DFT results

Calculations on LuNbSe6 (Pm) with PBE+D3(BJ) yield a heat of formation of -0.86 eV/atom.
With r²SCAN, we obtain for AlRu (R$\bar{3}$m) a density of states within about 0.4 eV of the Fermi energy of 0.697 states/eV per atom.
Calculations on ScInN2 (R-3m) with PBE yield an electron effective mass of 0.42 m_0.
With PBE+rVV10L, we obtain for a neutral Pb vacancy (site 2 of 2) in MgPb3I8 (P2/m) (24-atom cell, from the pure elements) (remark: doubtful: it includes the strain energy of another functional's geometry) a defect formation energy of 3.29 eV.
With PBEsol, we obtain for AlPb$_{3}$ (Pm$\bar{3}$m) (remark: doubtful) a density of states within about 0.4 eV of the Fermi energy of 0.569 states/eV per atom.
With PBEsol, we obtain for Ga$_{2}$In$_{2}$SeTe$_{3}$ (Fmm2) an average nearest-neighbor distance around Te (CN = 2) of 2.654 Å.
Calculations on a neutral aluminum vacancy in trigonal ordered Ga$_{0.5}$Al$_{0.5}$Bi (P3m1) (relative to the pure elements, supercell of 36 atoms) with PBEsol yield a defect formation energy of 0.86 eV.
With PBE, we obtain for the (110) surface plane of sinoite (N$_{2}$OSi$_{2}$) (14.1 Å film) (remark: doubtful: it includes the strain energy of another functional's geometry) a surface energy γ of 1.80 J m-2.